Simulation summary

Y₄AuCu₂Zn (R3̄m), (101̄0)-oriented surface, slab thickness = 7.1 Å by PBEsol → density of states within about 0.2 eV of the Fermi level 0.942 states/eV per atom
Ni₄Ag₃In₃ (P3̄m1) by r²SCAN → lattice constant a 4.290 Å, lattice constant c 10.42 Å
Mg₂SiO₄ (Cmc2₁), Co(Mg) (6-fold site), 8.33% Co doping by r²SCAN → net spin moment of the cell 3 μB, largest spin moment on one atom 2.568 μB
CrRh (P4/mmm), (110) surface, 7.4 Å film by HSE06 → work function 4.46 eV
Co₂AlSi, slab cut parallel to the (110) plane, approximately 8 Å thick, indexed in the ordered unit cell, with Ga on the outermost Al sites by HSE06 → net magnetic moment 0.44 μB/atom
Ce₄N₂Se₃, slab cut parallel to the (110) plane, about 8 Å thick, with sulfur in place of the outermost selenium by PBEsol → work function 2.89 eV
Sr₂SbBr (I4₁/amd), (100)-oriented surface, slab thickness = 9.7 Å by r²SCAN → electron affinity 2.03 eV
Mg₂SnSiP₄ (I4̄), Bi(Sn), site fraction 1/8 by AM05 (remark: doubtful: the moment doesn't fit the electron count, so bands are partly filled on this k-mesh) → net spin moment of the cell 0.748 μB, largest spin moment on one atom 0.061 μB
RuRh₂Pt (I4/mmm), (100)-oriented surface, slab thickness = 7.6 Å by HISS+SOC → computed band gap 0.00 eV
NbCoNiAl (F-43m), (110) surface, 4.2 Å film by PBEsol+SOC → net magnetic moment 0.17 μB/atom
Zr₂Ge (I4/mmm), (100)-oriented surface, slab thickness = 3.9 Å by PBEsol → density of states within about 0.2 eV of the Fermi level 1.390 states/eV per atom
Cs₂PbTe₂ (C2/c), P(Te), site fraction 1/12 by HISS → computed widest gap near the Fermi level 1.334 eV, computed gap between filled and empty levels 0.779 eV, net spin moment of the cell 1 μB, largest spin moment on one atom 0.241 μB